Computed values

We ran r2SCAN+SOC on Ba1 Li1 S3 Sb1 [Pbam, orthorhombic] and found that its valence spin splitting is 0.00 meV, its valence spin splitting coefficient α is 0.00 eV Å, its conduction spin splitting is 0.00 meV and its conduction spin splitting coefficient α is 0.00 eV Å.

When RbNaCeS3 [P21/m] is calculated with r2SCAN+SOC, the r2SCAN gap with the coupling is 1.12 eV.

We ran r2SCAN+rVV10 on Br1 Cs3 O1 [P6₃/mmc, hexagonal] and found that its volume is 36.0 Å³/atom.

When Cl1 Cu3 O8 Se2 Y1 [Pmmn, orthorhombic] is calculated with r2SCAN+U, the computed least direct gap is 1.98 eV.

We ran r2SCAN+rVV10 on buckhornite (Pb₂BiAuTe₂S₃) and found that its unscreened plasma energy of free electrons is 2.23 eV, its least unscreened plasma energy over polarisations is 0.13 eV, its lowest plasmon is 0.58 eV, its interband onset is 0.74 eV, its width of clear window above plasmon is 0.16 eV and its sunlight absorbed by an opaque piece is 58 %.

We ran r2SCAN+U+rVV10 on Cl6 I1 Se6 W1 [P1̄, triclinic] and found that its mean Bader basin volume (W) is 11.6 Å³, its mean Bader basin volume (Se) is 27.2 Å³, its mean Bader basin volume (I) is 41.6 Å³ and its mean Bader basin volume (Cl) is 28.7 Å³.

When N1 O2 Zr6 [Pnnm, orthorhombic] is calculated with r²SCAN, the unscreened plasma energy of free electrons is 2.55 eV, the least unscreened plasma energy over polarisations is 2.17 eV, the lowest plasmon is 16.35 eV, the sunlight absorbed by an opaque piece is 50 %, the daylight through a 10 nm film is 27 % and the width of hyperbolic range is 0.00 eV.

We ran r²SCAN on Ga2 Ge2 La1 [I4/mmm, tetragonal] and found that its unscreened plasma energy of free electrons is 6.37 eV, its least unscreened plasma energy over polarisations is 2.61 eV, its lowest plasmon is 14.12 eV, its plasmonic quality −ε1/ε2 at 633 nm is 0.28, its sunlight absorbed by an opaque piece is 32 % and its daylight through a 10 nm film is 15 %.

We ran r²SCAN on H1 Li2 Sb1 Sr1 [Cmcm, orthorhombic] and found that its electron mass (along c) is 0.50 m_e, its electron mass (along a) is 0.61 m_e and its electron mass (along b) is 0.74 m_e.

We ran r2SCAN+U on Ba2 O6 W1 Y1 [P4₂/m, tetragonal] and found that its energy above hull is 0.0 meV/atom and its density is 7.15 g/cm³.

When Ag2 Ba1 Ge1 S4 [I222, orthorhombic] is calculated with r2SCAN+SOC, the valence spin splitting is 0.00 meV, the valence spin splitting coefficient α is 0.06 eV Å and the conduction spin splitting is 0.00 meV.

When C₁₆H₁₈Cu₃N₂O₁₈P₄ [P1̄, triclinic] is calculated with r2SCAN+rVV10, the field gradient Vzz (N) is 1.76 ×10²¹ V/m², the field gradient's asymmetry (N) is 0.55, the quadrupole coupling size (N) is 0.870 MHz and the highest NQR line (N) is 0.773 MHz.

We ran r²SCAN on Sr2Zn15Ga2 [R-3m] and found that its absorption of a small sphere in water (400 to 700 nm) is 7.9 μm²/μm³ and its absorption of a small sphere in water (700 to 1350 nm) is 2.9 μm²/μm³.

We ran r2SCAN+U on Ge1 Na2 Np1 O6 [P4₂/m, tetragonal] and found that its other spins edge below the valence band top is 0.24 eV and its other spins edge above the conduction band bottom is 0.10 eV.

We ran HSE on Mn1 O8 P2 Sr1 Zn1 [P1̄, triclinic] and found that its computed band gap is 4.93 eV.

When SrCa2SnN [P4/mmm] is calculated with r2SCAN+rVV10, the mean Bader basin volume (Sr) is 19.4 Å³, the mean Bader basin volume (Ca) is 15.1 Å³, the mean Bader basin volume (Sn) is 54.2 Å³ and the mean Bader basin volume (N) is 20.6 Å³.